K2TlFeO4 [I-4]
functional: MACE-MPA-0+D3(BJ) (machine-learned potential)
remark: not the ground state
elastic constant C11: 93.80 GPa
elastic constant C12: 32.63 GPa
elastic constant C13: 35.84 GPa
elastic constant C33: 35.41 GPa
elastic constant C44: 19.95 GPa